DFT results

- Hf$_2$TaS$_3$Se$_3$ (space group R3), free-standing 2D crystal, 2L: r2SCAN+D3(BJ) average nearest-neighbour interatomic distance 2.533 angstrom, separation of the outermost nuclei along the surface normal 9.135 angstrom, mean layer spacing 6.074 angstrom
- (001) Ca$_2$WO$_5$ surface (space group C2), film 5.4 angstroms in thickness: r2SCAN calculated E$_{gap}$ 3.58 eV
- ordered Cd$_{0.5}$Zn$_{0.5}$S (space group Pmm2), neutral Cd vacancy (VCd) (site 2 of 2), simulation box of 24 atoms: HSE06 (remark: doubtful: the moment doesn't fit the electron count, so bands are partly filled on this k-mesh) calculated widest DOS gap near the Fermi level E$_F$ 1.817 eV, calculated E$_{gap}$ (HOMO-LUMO) 0.000 eV, total spin moment m$_s$ of the cell 1.5 μ_B, max. atomic spin moment m$_s$ 0.416 μ_B
- ordered CdS$_{0.125}$Se$_{0.875}$ (space group P3m1), neutral Se vacancy (VSe) (site 1 of 7), simulation box of 48 atoms: SOGGA11-X calculated widest DOS gap near the Fermi level E$_F$ 3.339 eV, calculated E$_{gap}$ (HOMO-LUMO) 3.339 eV
- ordered Cd$_{0.5}$Hg$_{0.5}$Te, (001)-oriented film, approximately 12 Å thick, indexed in the ordered unit cell, with Se on the outermost Te sites: WC E$_{vac}$ − E$_{VBM}$ 4.94 eV
- AgCuZnSiTe$_4$ (space group I$\bar{4}$), Ge substitutional on Si (GeSi), 1 of 4 replaced: evGW0@r2SCAN calculated widest DOS gap near the Fermi level E$_F$ 0.501 eV, calculated E$_{gap}$ (HOMO-LUMO) 0.501 eV
- Hf$_3$TiS$_2$Se$_6$ (space group C2/m), free-standing 2D crystal, 2L: r2SCAN+D3(BJ) cleavage energy E$_{cl}$ 0.37 J/m²
- W$_2$Mo$_2$S$_5$Te$_3$ (space group Pm): HSE06+D3(BJ) calculated widest DOS gap near the Fermi level E$_F$ 0.837 eV, calculated E$_{gap}$ (HOMO-LUMO) 0.837 eV